First-principles data

Q: What does GFN1-xTB (tight binding) give for Al₂InAs₃ in Imm2 (-3.6% biaxial strain in (001), no Poisson relaxation)?
A: The lowest optical phonon frequency at Γ (imaginary shown as negative) is -52.17 1/cm.

Task: estimate the GFN1-xTB (tight binding) result for Ga₄BAs₅ in R3m (ε_[112̄0] = +0.5%, uniaxial).
Answer: atomic volume 21.8 Å3/atom

Task: estimate the r2SCAN+D3(BJ)-ATM result for ScAg₂CsP₂O₈ in P3̄m1.
Answer: calculated E_g 2.97 eV

Task: estimate the HSE06 result for hexagonal zirconium monoxide (+5.4% shear deformation between [0001] and [11̄00]) (remark: without LO-TO splitting).
Answer: ω_max(Γ) 550 1/cm

Task: estimate the PBEsol result for AlAu₂AsS₄ in P1.
Answer: bulk modulus K 21 GPa

Task: estimate the PBEsol result for ZnHgCd₄S₆ in P3m1 (at the lattice parameters of Cd₄HgZnSe₆).
Answer: lowest optical phonon frequency at Γ (imaginary shown as negative) 25.30 1/cm

Task: estimate the r²SCAN result for PdTl2F6 in Fm-3m.
Answer: ΔH_f -1.80 eV atom⁻¹

Q: What does PET-MAD-S 1.6 (machine-learned potential) give for BiAl₂Ga₂Sb₃ in C2?
A: The shear modulus (VRH average) is 26.56 GPa, the VRH-averaged elastic modulus E is 67.29 GPa, the maximum zone-centre vibrational frequency of the computational cell is 311.1 1/cm, the E_mix (ref. GaAlBi₂ and GaAlSb₂, both I4̄2d) is 3.590 meV/atom, the ν (Hill average) is 0.267 and the aggregate compressional wave velocity V_P is 3.961 km s⁻¹.

Q: What does PBEsol give for ordered RhAsTe₀.₇₅S₀.₂₅ in Cm?
A: The DOS near E_F (about ±0.4 eV) is 0.163 states/eV per atom, the shear modulus (VRH average) is 68.29 GPa, the VRH-averaged elastic modulus E is 175.2 GPa, the ν (Hill average) is 0.283, the aggregate compressional wave velocity V_P is 5.276 km s⁻¹ and the transverse wave speed c_T in a polycrystalline solid is 2.904 km s⁻¹.

Task: estimate the OFR2 result for SnGeSi6 in R3.
Answer: DOS near E_F (about ±0.2 eV) 0.143 states/eV per atom

Task: estimate the WC result for FeMoV₂ in Fm3̄m (at the lattice parameters of V₂CrFe).
Answer: total magnetic moment per atom 0.00 μ_B/atom

Task: estimate the optB88-vdW result for HfSe₅ in Cmcm.
Answer: atomic volume 26.6 Å3/atom

Task: estimate the mTASK result for TiZr₂S₃H₃Br₃ in Cm.
Answer: electron band mass 1.83 mₑ

Q: What does GFN1-xTB (tight binding) give for Bi₃SbSe₂Te₄ in R3m (uniaxial strain ∥ [11̄00]: +1.5%, transverse dimensions constant)?
A: The E(ε) − E(0) is 1.395 meV/atom and the uniaxial stress (+ tensile, − compressive) is 1.019 GPa.

Q: What does r²SCAN give for Ta2NbWRu2 in Cmmm (remark: without LO-TO splitting)?
A: The ω_max(Γ) is 239 1/cm.

Task: estimate the MACE-MPA-0 (machine-learned potential) result for VHf₃C₂N₂ in P4mm (remark: without LO-TO splitting).
Answer: ω_max(Γ) 575 1/cm

Task: estimate the HSE06 result for AgCuSrBa in F4̄3m (at the lattice parameters of BaSrPdAg).
Answer: DOS near E_F (about ±0.2 eV) 0.698 states/eV per atom and average v_F 5.228 10⁵ m/s

Task: estimate the HSE12s result for Sc3CoPd2Ag3Zn3 in Imm2.
Answer: total magnetic moment per atom 0.13 μ_B/atom

Q: What does PET-OMat-S (machine-learned potential) give for Ta₂NbHfC₄ in P2/m?
A: The bulk modulus K is 284 GPa.

Q: What does PBEsol give for Ba2SrMg2Sb4 in C2/m?
A: The lowest optical phonon frequency at Γ (imaginary shown as negative) is 61.63 1/cm.

Q: What does LDA give for IrSi2 in Cmce?
A: The DOS near E_F (about ±0.4 eV) is 0.254 states/eV per atom.

Task: estimate the r²SCAN result for Ga₅In₂P₇ in I4̄m2.
Answer: calculated E_g^dir 1.637 eV

Q: What does HSEsol give for Sn3Si5 in R3m (at 4 GPa)?
A: The calculated E_g is 0.61 eV.

Task: estimate the r²SCAN result for Nb3IrNi2 in P4/mmm.
Answer: density ρ 11.06 g cm⁻³, mean nearest-neighbor separation 2.716 Å, lattice constant a 2.795 Å, cell parameter along the c axis 11.30 Å and average Ni-site bond length (12 nearest neighbors) 2.735 Å

Task: estimate the r²SCAN result for AlPdAuZr in F4̄3m.
Answer: ΔH_f -0.72 eV atom⁻¹

Task: estimate the r²SCAN result for ordered Sr₀.₅Ca₀.₅Sn₂Se₃ in C2/m.
Answer: density ρ 5.286 g cm⁻³, mean nearest-neighbor separation 2.928 Å, lattice constant a 7.470 Å, lattice parameter b 12.89 Å, cell parameter along the c axis 7.423 Å and β (conventional cell) 108.9 °

Task: estimate the r²SCAN result for ordered AlAs₀.₂Sb₀.₈ in I4̄ (remark: without LO-TO splitting).
Answer: ω_max(Γ) 329 1/cm

Task: estimate the r2SCAN0 result for AuRbCsBr in F4̄3m (at the lattice parameters of CsRbAuI).
Answer: calculated E_g^dir 4.788 eV

Q: What does PET-OMat-S (machine-learned potential) give for half-Heusler IrTiAs in F4̄3m?
A: The shear modulus (VRH average) is 48.81 GPa, the VRH-averaged elastic modulus E is 132.9 GPa, the elastic tensor component C11 is 203.3 GPa, the elastic tensor component C12 is 138.1 GPa, the elastic tensor component C44 is 63.95 GPa and the ν (Hill average) is 0.361.

Q: What does MACE-MPA-0 (machine-learned potential) give for WVTi in P4/nmm?
A: The ΔH_f is 0.00 eV atom⁻¹.

Task: estimate the HISS result for ordered Sn₀.₂₅Ge₀.₅Si₀.₂₅Te₂ in P4̄ (remark: doubtful: it relaxed to a cell whose proportions differ from the given one's by over 8%).
Answer: electron band mass 0.50 mₑ

Q: What does PBEsol give for ordered Ti₂BiSb₂.₅As₀.₅ in Amm2 (biaxially strained by -1.2% in the (010) plane) (remark: without LO-TO splitting)?
A: The ω_max(Γ) is 292 1/cm.